Relaxed structures from a DFT study of the etch step (*N)SiF3 + HF(g) + NH3(g) → *NH + NH3(g) + SiF4(g) (HF breaking the last Si-N back bond, with NH3 as the proton's relay; once the site has reacted with 2 HF) on β-Si3N4(0001) with 6.0 F and 6.0 NH per nm²

They can include metastable forms, forms that only their symmetry keeps from distorting, and reference structures, such as a clean host or a free molecule. Many lattices were held, and may come from another functional. Learned potentials proposed many of the starting structures, and made any amorphous part.

A slab (12 F, 33 H, 61 N and 45 Si atoms), relaxed in r2SCAN+rVV10 with the first 60 atoms held:
151
Lattice="13.1581 0 0 -6.5791 11.3953 0 0 0 25" pbc="T T F"
H 10.91 0.98 6
H 6.86 1.36 6
H 1.97 1.46 6
H 4.33 4.77 6
H 0.28 5.16 6
H 8.55 5.26 6
H -2.25 8.57 6
H 6.86 8.96 6
H 1.97 9.06 6
H 4.55 1.87 6.36
H -0.66 2.73 6.36
H 9.27 3 6.36
H -2.03 5.66 6.36
H 5.92 6.52 6.36
H 2.69 6.8 6.36
H 4.55 9.46 6.36
H -0.66 10.32 6.36
H -3.89 10.6 6.36
N 8.77 0 7.2
Si 10.49 0.21 7.2
Si 7.73 1.38 7.2
Si 1.52 2.21 7.2
N -0.2 2.39 7.2
N 4.61 2.43 7.2
N 8.75 2.78 7.2
N 2.19 3.8 7.2
Si 3.91 4.01 7.2
Si 1.15 5.18 7.2
Si 8.1 6.01 7.2
N -1.97 6.22 7.2
N 6.38 6.19 7.2
N 2.17 6.58 7.2
N 8.768 7.6 7.2
Si -2.67 7.81 7.2
Si 7.73 8.98 7.2
Si 1.52 9.8 7.2
N -0.2 9.99 7.2
N 4.61 10.02 7.2
N -4.41 10.38 7.2
N 4.39 0 8.65
N 10.98 1.02 8.65
N 1.97 1.37 8.65
N 6.78 1.41 8.65
Si 5.06 1.59 8.65
Si -1.15 2.42 8.65
Si 9.25 3.59 8.65
N -2.19 3.8 8.65
N 4.41 4.82 8.65
N 0.2 5.2 8.65
N 8.55 5.17 8.65
Si -1.52 5.39 8.65
Si 5.43 6.22 8.65
Si 2.67 7.38 8.65
N 4.39 7.6 8.65
N -2.17 8.62 8.65
N 1.97 8.97 8.65
N 6.78 9 8.65
Si 5.06 9.19 8.65
Si -1.15 10.02 8.65
Si -3.91 11.18 8.65
N 8.767 0.007 10.104
Si 10.484 0.201 10.09
Si 7.736 1.394 10.095
Si 1.502 2.205 10.097
N -0.223 2.397 10.101
N 4.636 2.424 10.1
N 8.759 2.798 10.105
Si 3.916 3.997 10.106
Si 1.163 5.179 10.103
Si 8.089 6.007 10.094
N -1.937 6.219 10.108
N 6.358 6.177 10.108
N 2.176 6.592 10.103
N -4.382 7.59 10.105
Si -2.663 7.8 10.096
Si 7.744 8.978 10.092
Si 1.507 9.815 10.089
N -0.215 9.982 10.101
N 4.622 10.015 10.104
N -4.389 10.369 10.094
N 2.199 3.794 10.156
N 10.951 1.023 11.533
N 1.998 1.328 11.455
N 6.792 1.399 11.546
N 8.576 5.199 11.536
N -2.194 8.619 11.541
N 1.986 9.007 11.536
N 6.809 8.989 11.546
Si 5.067 1.578 11.56
Si -1.169 2.412 11.561
Si 9.256 3.612 11.563
N 4.368 4.816 11.573
N 0.241 5.156 11.568
Si -1.486 5.387 11.572
Si 5.418 6.21 11.574
Si 2.67 7.423 11.554
Si 5.092 9.192 11.568
Si -1.152 9.999 11.571
Si -3.893 11.171 11.562
N -2.177 11.383 11.641
N -2.183 3.808 11.656
N 4.392 7.604 11.66
H 2.112 1.92 12.269
N 4.542 2.45 12.943
N 8.723 2.749 12.938
N 6.454 6.189 12.932
N -1.981 6.283 12.936
N 2.13 6.572 12.928
N 4.613 10.097 12.941
Si 10.454 0.223 12.975
Si 7.742 1.373 12.977
N -0.22 2.38 12.994
Si 3.951 4.029 13.043
Si 1.156 5.198 13.025
Si 8.137 6.031 12.975
Si -2.678 7.823 12.988
Si 7.754 8.968 12.991
Si 1.528 9.822 12.984
N -0.152 9.97 12.956
N -4.425 10.343 12.965
N 8.763 0.005 13.129
H 0.213 1.473 13.149
N -4.373 7.605 13.138
N 2.258 3.938 13.514
H 4.424 1.801 13.724
H -0.808 2.573 13.799
H 9.156 3.04 13.806
H -1.929 5.772 13.809
H 6 6.452 13.799
H 2.628 6.821 13.775
H 4.644 9.575 13.809
H -0.641 10.324 13.779
H -3.862 10.567 13.785
F 10.911 1.019 14.285
F 6.832 1.414 14.29
F 4.587 4.829 14.276
F 8.612 5.201 14.257
F 0.147 5.284 14.256
F -2.199 8.612 14.281
F 6.78 8.94 14.259
F 2.049 9.007 14.257
F 1.948 1.389 14.503
F 4.406 0.037 14.75
Si 1.927 2.934 14.835
H 4.745 0.526 15.604
F 0.621 3.191 15.667
F 3.111 3.07 15.891
H 5.763 2.068 16.273
N 5.253 1.296 16.692
H 5.897 0.778 17.278
H 4.518 1.687 17.271

A slab (12 F, 33 H, 61 N and 45 Si atoms), relaxed in r2SCAN+rVV10 with the first 60 atoms held:
151
Lattice="13.1581 0 0 -6.5791 11.3953 0 0 0 25" pbc="T T F"
H 10.91 0.98 6
H 6.86 1.36 6
H 1.97 1.46 6
H 4.33 4.77 6
H 0.28 5.16 6
H 8.55 5.26 6
H -2.25 8.57 6
H 6.86 8.96 6
H 1.97 9.06 6
H 4.55 1.87 6.36
H -0.66 2.73 6.36
H 9.27 3 6.36
H -2.03 5.66 6.36
H 5.92 6.52 6.36
H 2.69 6.8 6.36
H 4.55 9.46 6.36
H -0.66 10.32 6.36
H -3.89 10.6 6.36
N 8.77 0 7.2
Si 10.49 0.21 7.2
Si 7.73 1.38 7.2
Si 1.52 2.21 7.2
N -0.2 2.39 7.2
N 4.61 2.43 7.2
N 8.75 2.78 7.2
N 2.19 3.8 7.2
Si 3.91 4.01 7.2
Si 1.15 5.18 7.2
Si 8.1 6.01 7.2
N -1.97 6.22 7.2
N 6.38 6.19 7.2
N 2.17 6.58 7.2
N 8.768 7.6 7.2
Si -2.67 7.81 7.2
Si 7.73 8.98 7.2
Si 1.52 9.8 7.2
N -0.2 9.99 7.2
N 4.61 10.02 7.2
N -4.41 10.38 7.2
N 4.39 0 8.65
N 10.98 1.02 8.65
N 1.97 1.37 8.65
N 6.78 1.41 8.65
Si 5.06 1.59 8.65
Si -1.15 2.42 8.65
Si 9.25 3.59 8.65
N -2.19 3.8 8.65
N 4.41 4.82 8.65
N 0.2 5.2 8.65
N 8.55 5.17 8.65
Si -1.52 5.39 8.65
Si 5.43 6.22 8.65
Si 2.67 7.38 8.65
N 4.39 7.6 8.65
N -2.17 8.62 8.65
N 1.97 8.97 8.65
N 6.78 9 8.65
Si 5.06 9.19 8.65
Si -1.15 10.02 8.65
Si -3.91 11.18 8.65
N 8.769 0.004 10.101
Si 10.487 0.2 10.089
Si 7.741 1.391 10.085
Si 1.5 2.21 10.101
N -0.227 2.39 10.103
N 4.645 2.425 10.103
N 8.752 2.802 10.106
N 2.197 3.797 10.137
Si 3.91 3.995 10.091
Si 1.158 5.177 10.104
Si 8.09 6.007 10.092
N -1.943 6.217 10.114
N 6.362 6.181 10.101
N 2.172 6.59 10.1
N -4.38 7.589 10.109
Si -2.661 7.801 10.097
Si 7.745 8.979 10.092
Si 1.51 9.81 10.089
N -0.217 9.988 10.107
N 4.623 10.012 10.105
N -4.385 10.374 10.107
N 10.95 1.02 11.531
N 2.031 1.365 11.464
N 6.801 1.39 11.537
N 4.369 4.828 11.534
N 8.561 5.191 11.547
N -2.212 8.642 11.539
N 2.003 8.995 11.526
N 6.8 8.962 11.537
Si 5.081 1.601 11.574
Si -1.163 2.407 11.577
Si 9.249 3.602 11.572
N 0.235 5.141 11.56
Si -1.482 5.381 11.58
Si 5.412 6.214 11.557
Si 2.653 7.394 11.567
Si 5.084 9.18 11.565
Si -1.153 10.011 11.576
Si -3.901 11.197 11.574
N 4.405 0.009 11.695
N 10.961 3.801 11.672
N 4.38 7.596 11.671
H 2.075 1.945 12.301
N 6.447 6.202 12.924
N -1.988 6.296 12.938
N 2.082 6.549 12.934
N -0.127 9.94 12.947
N 4.639 10.086 12.946
Si 10.488 0.212 12.974
Si 7.76 1.315 12.951
N -0.224 2.406 12.981
N 4.65 2.522 12.977
N 8.693 2.738 12.964
Si 3.891 4.062 12.99
Si 1.159 5.117 13.033
Si 8.13 6.055 12.962
Si -2.68 7.837 12.984
Si 7.737 8.979 12.986
Si 1.558 9.795 12.977
N -4.483 10.38 12.966
N -4.375 7.622 13.14
N 2.216 11.372 13.114
H 0.351 1.609 13.22
N 2.267 3.876 13.463
H 4.211 1.892 13.653
H 9.331 2.852 13.746
H 6.007 6.627 13.732
H -0.669 2.744 13.824
H -1.801 5.841 13.824
H 2.596 6.763 13.784
H 4.652 9.561 13.813
H -0.602 10.144 13.818
H -4.229 10.833 13.839
F 4.523 4.961 14.181
F 0.087 5.143 14.216
F 10.9 1.027 14.282
F 6.819 1.256 14.258
F 8.514 5.221 14.295
F -2.199 8.648 14.27
F 6.777 8.924 14.265
F 2.064 8.993 14.258
F 2.31 1.539 14.396
H 5.944 3.082 14.576
Si 2.157 3.106 15.082
H 6.945 4.289 15.158
N 6.279 3.56 15.433
F 0.741 2.651 15.692
F 3.642 2.807 15.757
H 5.445 3.944 15.884
F 2.114 4.535 15.905
H 6.729 2.865 16.023

A slab (12 F, 33 H, 61 N and 45 Si atoms), relaxed in r2SCAN+rVV10 with the first 60 atoms held:
151
Lattice="13.1581 0 0 -6.5791 11.3953 0 0 0 25" pbc="T T F"
H 10.91 0.98 6
H 6.86 1.36 6
H 1.97 1.46 6
H 4.33 4.77 6
H 0.28 5.16 6
H 8.55 5.26 6
H -2.25 8.57 6
H 6.86 8.96 6
H 1.97 9.06 6
H 4.55 1.87 6.36
H -0.66 2.73 6.36
H 9.27 3 6.36
H -2.03 5.66 6.36
H 5.92 6.52 6.36
H 2.69 6.8 6.36
H 4.55 9.46 6.36
H -0.66 10.32 6.36
H -3.89 10.6 6.36
N 8.77 0 7.2
Si 10.49 0.21 7.2
Si 7.73 1.38 7.2
Si 1.52 2.21 7.2
N -0.2 2.39 7.2
N 4.61 2.43 7.2
N 8.75 2.78 7.2
N 2.19 3.8 7.2
Si 3.91 4.01 7.2
Si 1.15 5.18 7.2
Si 8.1 6.01 7.2
N -1.97 6.22 7.2
N 6.38 6.19 7.2
N 2.17 6.58 7.2
N 8.768 7.6 7.2
Si -2.67 7.81 7.2
Si 7.73 8.98 7.2
Si 1.52 9.8 7.2
N -0.2 9.99 7.2
N 4.61 10.02 7.2
N -4.41 10.38 7.2
N 4.39 0 8.65
N 10.98 1.02 8.65
N 1.97 1.37 8.65
N 6.78 1.41 8.65
Si 5.06 1.59 8.65
Si -1.15 2.42 8.65
Si 9.25 3.59 8.65
N -2.19 3.8 8.65
N 4.41 4.82 8.65
N 0.2 5.2 8.65
N 8.55 5.17 8.65
Si -1.52 5.39 8.65
Si 5.43 6.22 8.65
Si 2.67 7.38 8.65
N 4.39 7.6 8.65
N -2.17 8.62 8.65
N 1.97 8.97 8.65
N 6.78 9 8.65
Si 5.06 9.19 8.65
Si -1.15 10.02 8.65
Si -3.91 11.18 8.65
N 8.771 0 10.104
Si 10.488 0.201 10.091
Si 7.739 1.388 10.091
Si 1.502 2.21 10.103
N -0.225 2.393 10.102
N 4.641 2.422 10.103
N 8.754 2.798 10.105
N 2.198 3.799 10.144
Si 3.916 3.996 10.103
Si 1.164 5.179 10.094
Si 8.089 6.009 10.091
N -1.938 6.222 10.105
N 6.36 6.183 10.105
N 2.172 6.595 10.099
N -4.381 7.594 10.108
Si -2.664 7.8 10.095
Si 7.741 8.98 10.094
Si 1.509 9.811 10.087
N -0.215 9.979 10.104
N 4.618 10.01 10.107
N -4.388 10.374 10.107
N 10.947 1.027 11.532
N 2.026 1.36 11.467
N 6.8 1.371 11.537
N 0.238 5.166 11.547
N 8.578 5.203 11.534
N -2.194 8.623 11.544
N 1.984 8.991 11.538
N 6.796 8.965 11.541
Si 5.08 1.587 11.569
Si -1.166 2.415 11.572
Si 9.248 3.609 11.567
N 4.363 4.825 11.557
Si -1.486 5.385 11.567
Si 5.417 6.205 11.57
Si 2.657 7.399 11.562
Si 5.08 9.18 11.569
Si -1.154 10.004 11.57
Si -3.9 11.193 11.573
N -2.194 3.811 11.661
N 4.378 7.592 11.675
N -2.173 11.388 11.679
H 2.142 1.95 12.29
N 4.626 2.488 12.944
N 8.696 2.751 12.946
N 6.458 6.194 12.926
N -1.988 6.289 12.936
N 4.608 10.09 12.941
Si 10.472 0.23 12.978
Si 7.731 1.363 12.979
N -0.222 2.451 12.976
Si 3.951 4.033 13.033
Si 1.177 5.101 12.992
Si 8.136 6.039 12.967
N 2.102 6.549 12.951
Si -2.688 7.83 12.983
Si 7.736 8.973 12.989
Si 1.547 9.833 12.964
N -0.138 9.942 12.956
N -4.471 10.37 12.965
N 8.776 0.004 13.13
N -4.377 7.62 13.14
H 0.392 1.678 13.198
N 2.293 3.905 13.486
H 2.833 6.551 13.659
H 4.508 1.923 13.78
H -0.721 2.708 13.818
H 9.133 3.038 13.814
H -2.112 5.702 13.753
H 5.991 6.388 13.804
H 4.731 9.606 13.822
H -0.587 10.335 13.777
H -4.251 10.844 13.837
F 4.578 4.899 14.232
F 0.093 5.159 14.184
F 8.638 5.221 14.247
F 10.922 1.018 14.287
F 6.785 1.316 14.263
F -2.18 8.606 14.29
F 2.021 9.017 14.284
F 6.778 8.954 14.269
F 2.11 1.569 14.447
Si 2.104 3.136 15.076
H 1.308 7.601 15.201
H -0.088 6.833 15.635
F 0.665 2.879 15.74
F 3.49 2.82 15.83
F 2.115 4.699 15.891
H 1.367 6.045 15.933
N 0.879 6.992 15.913
H 0.918 7.447 16.82

A slab (12 F, 33 H, 61 N and 45 Si atoms), relaxed in r2SCAN+rVV10 with the first 60 atoms held:
151
Lattice="13.1581 0 0 -6.5791 11.3953 0 0 0 25" pbc="T T F"
H 10.91 0.98 6
H 6.86 1.36 6
H 1.97 1.46 6
H 4.33 4.77 6
H 0.28 5.16 6
H 8.55 5.26 6
H -2.25 8.57 6
H 6.86 8.96 6
H 1.97 9.06 6
H 4.55 1.87 6.36
H -0.66 2.73 6.36
H 9.27 3 6.36
H -2.03 5.66 6.36
H 5.92 6.52 6.36
H 2.69 6.8 6.36
H 4.55 9.46 6.36
H -0.66 10.32 6.36
H -3.89 10.6 6.36
N 8.77 0 7.2
Si 10.49 0.21 7.2
Si 7.73 1.38 7.2
Si 1.52 2.21 7.2
N -0.2 2.39 7.2
N 4.61 2.43 7.2
N 8.75 2.78 7.2
N 2.19 3.8 7.2
Si 3.91 4.01 7.2
Si 1.15 5.18 7.2
Si 8.1 6.01 7.2
N -1.97 6.22 7.2
N 6.38 6.19 7.2
N 2.17 6.58 7.2
N 8.768 7.6 7.2
Si -2.67 7.81 7.2
Si 7.73 8.98 7.2
Si 1.52 9.8 7.2
N -0.2 9.99 7.2
N 4.61 10.02 7.2
N -4.41 10.38 7.2
N 4.39 0 8.65
N 10.98 1.02 8.65
N 1.97 1.37 8.65
N 6.78 1.41 8.65
Si 5.06 1.59 8.65
Si -1.15 2.42 8.65
Si 9.25 3.59 8.65
N -2.19 3.8 8.65
N 4.41 4.82 8.65
N 0.2 5.2 8.65
N 8.55 5.17 8.65
Si -1.52 5.39 8.65
Si 5.43 6.22 8.65
Si 2.67 7.38 8.65
N 4.39 7.6 8.65
N -2.17 8.62 8.65
N 1.97 8.97 8.65
N 6.78 9 8.65
Si 5.06 9.19 8.65
Si -1.15 10.02 8.65
Si -3.91 11.18 8.65
N 8.772 0.009 10.104
Si 10.49 0.204 10.094
Si 7.74 1.395 10.093
Si 1.502 2.212 10.092
N -0.224 2.393 10.106
N 4.631 2.418 10.103
N 8.76 2.802 10.112
N 2.196 3.797 10.142
Si 3.915 4.001 10.105
Si 1.16 5.184 10.108
Si 8.087 6.003 10.096
N -1.953 6.214 10.108
N 6.362 6.182 10.103
N 2.176 6.594 10.104
N 8.771 7.588 10.11
Si -2.67 7.796 10.091
Si 7.739 8.973 10.092
Si 1.515 9.816 10.088
N -0.212 9.979 10.101
N 4.624 10.018 10.1
N -4.388 10.362 10.092
N 2.028 1.326 11.44
N 10.962 1.015 11.544
N 6.793 1.385 11.539
N 8.563 5.199 11.55
N -2.206 8.618 11.536
N 2.001 9.009 11.532
N 6.803 9.005 11.547
Si -3.886 11.163 11.548
Si 5.073 1.57 11.557
Si -1.159 2.407 11.579
Si 9.251 3.611 11.579
N 4.386 4.817 11.56
N 0.231 5.201 11.568
Si -1.49 5.394 11.578
Si 5.417 6.21 11.568
Si 2.675 7.419 11.558
N 4.394 7.603 11.635
Si 5.08 9.189 11.564
Si -1.147 9.985 11.565
N -2.182 3.806 11.684
N -2.171 11.369 11.67
H 2.332 1.935 12.189
N 4.527 2.443 12.923
N 6.434 6.216 12.941
N -1.983 6.296 12.949
N -0.139 9.934 12.944
N 4.593 10.072 12.948
Si 10.459 0.213 12.984
Si 7.729 1.359 12.98
N -0.166 2.361 12.981
N 8.697 2.747 12.951
Si 3.92 4.02 13.019
Si 1.158 5.236 13.027
Si 8.113 6.039 12.985
N 2.142 6.606 12.957
Si -2.693 7.825 12.98
Si 7.738 8.974 12.99
Si 1.544 9.817 12.98
N -4.446 10.367 12.968
N 8.765 0.004 13.13
H 0.27 1.457 13.14
N -4.384 7.616 13.142
N 2.243 3.962 13.346
H 1.752 3.077 13.428
H 4.594 1.933 13.797
H -0.661 2.626 13.825
H 9.136 3.03 13.82
H -1.956 5.77 13.814
H 5.952 6.569 13.766
H 2.734 6.812 13.762
H 4.507 9.475 13.768
H -0.608 10.177 13.808
H -3.837 10.495 13.769
F 10.92 1.02 14.283
F 6.76 1.345 14.251
F 4.557 4.768 14.28
F 0.146 5.234 14.266
F 8.604 5.218 14.265
F -2.234 8.678 14.255
F 2.016 9.034 14.287
F 6.802 8.975 14.284
N 4.351 7.532 15.387
F 3.348 2.57 15.816
H 4.378 6.589 15.765
H 3.522 7.974 15.773
H 5.151 8.026 15.771
F 0.824 2.942 15.906
F 2.428 4.941 16.301
Si 2.2 3.407 16.48
F 2.217 3.098 18.012

A slab (12 F, 33 H, 61 N and 45 Si atoms), relaxed in r2SCAN+rVV10 with the first 60 atoms held:
151
Lattice="13.1581 0 0 -6.5791 11.3953 0 0 0 25" pbc="T T F"
H 10.91 0.98 6
H 6.86 1.36 6
H 1.97 1.46 6
H 4.33 4.77 6
H 0.28 5.16 6
H 8.55 5.26 6
H -2.25 8.57 6
H 6.86 8.96 6
H 1.97 9.06 6
H 4.55 1.87 6.36
H -0.66 2.73 6.36
H 9.27 3 6.36
H -2.03 5.66 6.36
H 5.92 6.52 6.36
H 2.69 6.8 6.36
H 4.55 9.46 6.36
H -0.66 10.32 6.36
H -3.89 10.6 6.36
N 8.77 0 7.2
Si 10.49 0.21 7.2
Si 7.73 1.38 7.2
Si 1.52 2.21 7.2
N -0.2 2.39 7.2
N 4.61 2.43 7.2
N 8.75 2.78 7.2
N 2.19 3.8 7.2
Si 3.91 4.01 7.2
Si 1.15 5.18 7.2
Si 8.1 6.01 7.2
N -1.97 6.22 7.2
N 6.38 6.19 7.2
N 2.17 6.58 7.2
N 8.768 7.6 7.2
Si -2.67 7.81 7.2
Si 7.73 8.98 7.2
Si 1.52 9.8 7.2
N -0.2 9.99 7.2
N 4.61 10.02 7.2
N -4.41 10.38 7.2
N 4.39 0 8.65
N 10.98 1.02 8.65
N 1.97 1.37 8.65
N 6.78 1.41 8.65
Si 5.06 1.59 8.65
Si -1.15 2.42 8.65
Si 9.25 3.59 8.65
N -2.19 3.8 8.65
N 4.41 4.82 8.65
N 0.2 5.2 8.65
N 8.55 5.17 8.65
Si -1.52 5.39 8.65
Si 5.43 6.22 8.65
Si 2.67 7.38 8.65
N 4.39 7.6 8.65
N -2.17 8.62 8.65
N 1.97 8.97 8.65
N 6.78 9 8.65
Si 5.06 9.19 8.65
Si -1.15 10.02 8.65
Si -3.91 11.18 8.65
N 8.771 0.007 10.101
Si 10.488 0.202 10.093
Si 7.74 1.393 10.092
Si 1.5 2.208 10.096
N -0.225 2.397 10.105
N 4.633 2.421 10.102
N 8.759 2.801 10.11
Si 3.913 3.999 10.103
Si 1.161 5.182 10.107
Si 8.087 6.002 10.097
N -1.937 6.215 10.114
N 6.361 6.174 10.101
N 2.171 6.593 10.099
N 8.775 7.587 10.107
Si -2.665 7.795 10.094
Si 7.742 8.975 10.092
Si 1.512 9.816 10.089
N -0.214 9.98 10.101
N 4.626 10.019 10.1
N -4.387 10.368 10.095
N 2.197 3.796 10.156
N 10.956 1.013 11.543
N 2.014 1.336 11.452
N 6.793 1.379 11.537
N 8.559 5.195 11.55
Si 2.675 7.423 11.547
N -2.205 8.618 11.537
N 1.995 9.008 11.53
N 6.803 8.992 11.542
Si 5.073 1.57 11.554
Si -1.167 2.405 11.572
Si 9.248 3.609 11.578
N 4.369 4.827 11.562
N 0.248 5.165 11.581
Si -1.482 5.387 11.585
Si 5.417 6.224 11.563
N 4.391 7.608 11.618
Si 5.084 9.192 11.566
Si -1.152 9.99 11.566
Si -3.894 11.174 11.557
N -2.185 3.805 11.679
N -2.176 11.375 11.665
H 2.134 1.929 12.264
N 4.57 2.462 12.925
N 8.696 2.741 12.948
N 6.431 6.229 12.933
N -1.975 6.295 12.949
N 2.161 6.585 12.933
N -0.144 9.939 12.943
Si 10.458 0.203 12.985
Si 7.73 1.35 12.977
N -0.194 2.36 12.991
Si 3.976 4.039 13.03
Si 1.18 5.224 13.033
Si 8.108 6.038 12.983
Si -2.692 7.826 12.982
Si 7.737 8.968 12.99
Si 1.539 9.808 12.985
N 4.598 10.069 12.952
N -4.451 10.355 12.955
H 0.232 1.447 13.135
N -4.381 7.609 13.141
N 2.185 11.391 13.131
N 2.287 3.959 13.518
H 5.955 6.631 13.741
H 2.749 6.812 13.739
H 4.695 1.953 13.793
H -0.766 2.555 13.806
H 9.144 3.016 13.815
H -1.944 5.776 13.818
H 4.539 9.484 13.785
H -0.617 10.155 13.812
H -3.952 10.598 13.803
F 10.91 1.019 14.284
F 6.763 1.342 14.252
F 4.664 4.739 14.287
F 8.585 5.212 14.267
F 0.173 5.288 14.27
F -2.227 8.666 14.26
F 2.003 9.011 14.278
F 6.805 8.968 14.28
F 2.179 1.427 14.558
F 4.358 7.476 14.775
Si 1.978 2.971 14.854
F 0.612 3.108 15.615
H 4.437 6.905 15.634
F 3.073 3.256 15.978
H 4.05 5.172 16.585
H 5.553 5.746 16.846
N 4.579 6.021 16.766
H 4.287 6.402 17.659

A slab (12 F, 33 H, 61 N and 45 Si atoms), relaxed in r2SCAN+rVV10 with the first 60 atoms held:
151
Lattice="13.1581 0 0 -6.5791 11.3953 0 0 0 25" pbc="T T F"
H 10.91 0.98 6
H 6.86 1.36 6
H 1.97 1.46 6
H 4.33 4.77 6
H 0.28 5.16 6
H 8.55 5.26 6
H -2.25 8.57 6
H 6.86 8.96 6
H 1.97 9.06 6
H 4.55 1.87 6.36
H -0.66 2.73 6.36
H 9.27 3 6.36
H -2.03 5.66 6.36
H 5.92 6.52 6.36
H 2.69 6.8 6.36
H 4.55 9.46 6.36
H -0.66 10.32 6.36
H -3.89 10.6 6.36
N 8.77 0 7.2
Si 10.49 0.21 7.2
Si 7.73 1.38 7.2
Si 1.52 2.21 7.2
N -0.2 2.39 7.2
N 4.61 2.43 7.2
N 8.75 2.78 7.2
N 2.19 3.8 7.2
Si 3.91 4.01 7.2
Si 1.15 5.18 7.2
Si 8.1 6.01 7.2
N -1.97 6.22 7.2
N 6.38 6.19 7.2
N 2.17 6.58 7.2
N 8.768 7.6 7.2
Si -2.67 7.81 7.2
Si 7.73 8.98 7.2
Si 1.52 9.8 7.2
N -0.2 9.99 7.2
N 4.61 10.02 7.2
N -4.41 10.38 7.2
N 4.39 0 8.65
N 10.98 1.02 8.65
N 1.97 1.37 8.65
N 6.78 1.41 8.65
Si 5.06 1.59 8.65
Si -1.15 2.42 8.65
Si 9.25 3.59 8.65
N -2.19 3.8 8.65
N 4.41 4.82 8.65
N 0.2 5.2 8.65
N 8.55 5.17 8.65
Si -1.52 5.39 8.65
Si 5.43 6.22 8.65
Si 2.67 7.38 8.65
N 4.39 7.6 8.65
N -2.17 8.62 8.65
N 1.97 8.97 8.65
N 6.78 9 8.65
Si 5.06 9.19 8.65
Si -1.15 10.02 8.65
Si -3.91 11.18 8.65
N 8.771 0.005 10.106
Si 10.488 0.202 10.091
Si 7.739 1.392 10.093
Si 1.5 2.209 10.096
N -0.226 2.397 10.105
N 4.634 2.421 10.105
N 8.76 2.799 10.11
Si 3.914 4 10.105
Si 1.161 5.181 10.107
Si 8.087 6.004 10.096
N -1.934 6.217 10.113
N 6.361 6.177 10.102
N 2.169 6.594 10.099
N 8.776 7.587 10.106
Si -2.665 7.796 10.094
Si 7.744 8.976 10.09
Si 1.511 9.813 10.09
N -0.215 9.98 10.102
N 4.625 10.02 10.095
N -4.387 10.369 10.095
N 2.197 3.796 10.153
N 10.959 1.013 11.543
N 2.012 1.338 11.452
N 6.795 1.375 11.54
N 8.56 5.198 11.548
N -2.207 8.621 11.537
N 1.99 9.001 11.535
N 6.802 8.991 11.539
Si 5.084 9.185 11.55
Si 5.073 1.577 11.562
Si -1.169 2.413 11.571
Si 9.248 3.613 11.575
N 4.366 4.83 11.56
N 0.249 5.163 11.58
Si -1.479 5.391 11.584
Si 5.417 6.221 11.567
Si 2.672 7.413 11.553
N 4.388 7.606 11.617
Si -1.157 9.993 11.565
Si -3.895 11.177 11.557
N -2.187 3.81 11.671
N -2.177 11.38 11.667
H 2.132 1.934 12.263
N 4.588 2.474 12.937
N 8.704 2.74 12.947
N 6.433 6.227 12.936
N -1.974 6.3 12.947
N 2.16 6.573 12.942
N -0.148 9.94 12.945
N 4.589 10.062 12.932
N -4.448 10.347 12.949
Si 10.457 0.2 12.974
Si 7.734 1.354 12.977
N -0.214 2.381 12.995
Si 3.982 4.051 13.04
Si 1.182 5.202 13.037
Si 8.108 6.036 12.985
Si -2.694 7.828 12.982
Si 7.736 8.965 12.987
Si 1.532 9.811 12.979
N -4.384 7.608 13.144
N 2.186 11.391 13.137
H 0.226 1.481 13.162
N 2.29 3.937 13.504
H 2.754 6.777 13.748
H 4.467 9.432 13.72
H 4.766 1.995 13.813
H -0.772 2.61 13.811
H 9.098 3.062 13.823
H -1.932 5.785 13.819
H 5.952 6.555 13.774
H -0.623 10.168 13.81
H -3.966 10.606 13.802
F 10.928 0.964 14.304
F 6.777 1.342 14.26
F 4.642 4.795 14.276
F 8.599 5.203 14.258
F 0.162 5.262 14.261
F -2.227 8.668 14.26
F 2.005 9.03 14.289
F 6.803 8.992 14.282
F 2.045 1.369 14.472
Si 2.026 2.917 14.83
F 4.379 7.501 14.795
H 4.381 8.302 15.43
F 0.716 3.142 15.668
F 3.229 3.035 15.849
H 5.073 10.189 15.934
H 3.451 9.993 16.103
N 4.351 9.537 16.228
H 4.477 9.361 17.218
